third transition state in the aqueous oxidation of the Ge-Si bond of Ge(OH)3-SiH3 (a cluster model of SiGe) by H2O2 with F⁻, 3 further explicit waters, etchant at 1 mol/L, its parts already together, multistep oxidation; at this point: Si-O forms and H transfer; B3LYP-D4/C-PCM; distance between the central Ge and the leaving Si: 5.192 angstrom; magnitude of the imaginary frequency ν‡: 559 cm-1